Calculated properties

CaPb₂Sn in P4/mmm, tetragonal, species: O2 by r2SCAN -> energy given off on taking up O2 9.64 eV per molecule, mass that the first step takes up as O2 1.4 %